First-principles data

the reaction Ti(CH3CH(CH3)O)3* → TiO(CH3CH(CH3)O)2* + CH3CHCH3* on N/Ti-terminated TiN(100) was studied in harmonic transition-state theory on optB88-vdW//rev-vdW-DF2 (remark: the same calculation in rev-vdW-DF2 missed its lab check on barriers), where its lg(k_fwd/s⁻¹) at 200 °C equals 5.2, its lg(k_fwd/s⁻¹) at 300 °C equals 6.6, its lg(k_fwd/s⁻¹) at 400 °C equals 7.6 and its 300 °C reverse rate constant per site at unit coverages, log10(k/s⁻¹) equals 0.3.

the reaction MoH2Cp2* → MoHCp2* + H* on Mo(321) precovered with 6.6 CO per nm² (1.67 nm² cell) was studied in harmonic transition-state theory on RPBE//rev-vdW-DF2 (remark: an adsorbate's ring lies on the surface, and has nearly left its metal; may be too fast, as any rise to the separated fragments isn't counted), where its lg(k_fwd/s⁻¹) at 200 °C equals 3.6, its lg(k_fwd/s⁻¹) at 300 °C equals 5.3 and its lg(k_fwd/s⁻¹) at 400 °C equals 6.5.

Within harmonic transition-state theory on RPBE//rev-vdW-DF2, Si2H6* → SiH3SiH2* + H* on F-precovered, Si-terminated Mo3Si(110) (17.7 F/nm²) (1.35 nm² cell) (remark: the surface itself rearranges; it may split as it lands; the layer rearranges into a higher form than its reference, and a lower one may exist; the reactant is unbound in this method, so this means little) is found to have a lg(k_fwd/s⁻¹) at 200 °C of -25.0, a lg(k_fwd/s⁻¹) at 300 °C of -18.8 and a lg(k_fwd/s⁻¹) at 400 °C of -14.4.

the dissociation of adsorbed HI into adsorbed H and I on the Al-terminated (110) surface of D0₂₃-type ZrAl3 was studied in harmonic transition-state theory on r2SCAN+rVV10//rev-vdW-DF2 (remark: the same calculation in rev-vdW-DF2 missed its lab check on barriers), where its lg(k_fwd/s⁻¹) at 200 °C equals 12.2, its lg(k_fwd/s⁻¹) at 300 °C equals 12.2, its lg(k_fwd/s⁻¹) at 400 °C equals 12.2, its 300 °C reverse rate constant per site at unit coverages, log10(k/s⁻¹) equals -4.7 and its log10 of the reactive sticking coefficient at 300 °C equals -0.1.